PbBi4Ta2O11Te [P21] by DFT-r2SCAN -> magnetic moment 0.00 μ_B/atom